DFT results

Within ωB97M-V/SMD//B3LYP-D4, the initial intermediate in aqueous-phase In–As bond breaking by HF$_2$⁻ in the In(OH)$_2$(H$_2$O)–AsH$_2$ cluster model of InAs (3 further explicit waters, etchant at 1 mol/L, a path on which the metal first binds the new group; at this point: with the bond whole and a new group other than water on the metal) is found to have a net atomic charge of the leaving As from IAO population analysis of -0.17 e and a bond order (Wiberg) of the new In–F linkage of 0.34.